First-principles data

Compound & Space group & Theory & Result \\
\hline
Rb2MgBr2Cl2 & I4/mmm & HSE06 & calculated lowest direct band-gap energy E_dir 5.620 eV; harmonic mean of the directional hole effective masses 1.953 m_e \\
TiVMoN3 & P3m1 & MACE-MPA-0 (machine-learned potential) & G_VRH 104.7 GPa; modulus of elasticity (Hill average) 276.3 GPa; elastic stiffness c11 424.8 GPa; elastic stiffness c12 177.2 GPa; elastic stiffness c13 202.2 GPa; elastic stiffness c33 309.1 GPa \\